First-principles data

transition-state theory on r2SCAN+rVV10 gives an isolated In adatom at the B-type step (triangular microfacet) on Au(111) (remark: this method missed its lab check on barriers; the prefactor is assumed, and may be tenfold off) an exchange rate per path for step descent at 25 °C of 9.9e+08 s⁻¹, an exchange rate per path for step descent at 100 °C of 4.1e+09 s⁻¹, an exchange rate per path for step descent at 250 °C of 2e+10 s⁻¹ and an exchange rate per path for step descent at 400 °C of 5e+10 s⁻¹.
transition-state theory on RPBE with PBEsol's prefactor gives a single Al adatom at a B step (with a triangular microfacet) of Pt(111) (remark: the same calculation in r2SCAN+rVV10 missed its lab check on barriers; the program warned about an electronic state; the prefactor is assumed, and may be tenfold off) an exchange rate per path for step descent at 25 °C of 3.5e+07 s⁻¹, an exchange rate per path for step descent at 100 °C of 3.7e+08 s⁻¹, an exchange rate per path for step descent at 250 °C of 5.5e+09 s⁻¹ and an exchange rate per path for step descent at 400 °C of 2.4e+10 s⁻¹.
transition-state theory on r2SCAN+rVV10 predicts that a single Al adatom at an Zn-substituted A-type step of Al(111), with every second edge atom replaced by Zn (remark: this method missed its lab check on barriers; the adatom is metastable, as it's lower once it enters or rearranges the surface; the added element's arrangement is assumed; the prefactor is assumed, and may be tenfold off; only a scale, as the barrier is under 3 kT) has an exchange rate per path for step descent at 25 °C of 3e+12 s⁻¹, an exchange rate per path for step descent at 100 °C of 3e+12 s⁻¹, an exchange rate per path for step descent at 250 °C of 2.9e+12 s⁻¹ and an exchange rate per path for step descent at 400 °C of 2.9e+12 s⁻¹.